Simulation summary

Task: estimate the a collision-limit estimate on ωB97M-V//PBE0-D3(BJ) result for the gas-phase reaction AsMe2Cl → AsMe2 + Cl (remark: not checked against measurements).
Answer: log10 of an upper bound on the high-pressure rate constant in s⁻¹ (200 °C) -20.5, log10 of an upper bound on the high-pressure rate constant in s⁻¹ (300 °C) -14.1 and log10 of an upper bound on the high-pressure rate constant in s⁻¹ (400 °C) -9.5

Task: estimate the a collision-limit estimate on CCSD(T)//PBE0-D3(BJ) result for the gas-phase reaction [ZrI4]2 → 2 ZrI4 (remark: not checked against measurements; at the collision or kT/h limit).
Answer: log10 of an upper bound on the high-pressure rate constant in s⁻¹ (200 °C) 13.0

Q: What does a collision-limit estimate on ωB97M-V//PBE0-D3(BJ) give for the gas-phase reaction [Mg(SiH3)2]2 → 2 Mg(SiH3)2 (remark: not checked against measurements)?
A: The log10 of an upper bound on the high-pressure rate constant in s⁻¹ (200 °C) is 9.0, the log10 of an upper bound on the high-pressure rate constant in s⁻¹ (300 °C) is 10.7 and the log10 of an upper bound on the high-pressure rate constant in s⁻¹ (400 °C) is 11.9.

Task: estimate the a collision-limit estimate on PBE0-D3(BJ) result for the gas-phase reaction CoBr → Co + Br (remark: not checked against measurements).
Answer: log10 of an upper bound on the high-pressure rate constant in s⁻¹ (200 °C) -18.4, log10 of an upper bound on the high-pressure rate constant in s⁻¹ (300 °C) -12.6 and log10 of an upper bound on the high-pressure rate constant in s⁻¹ (400 °C) -8.5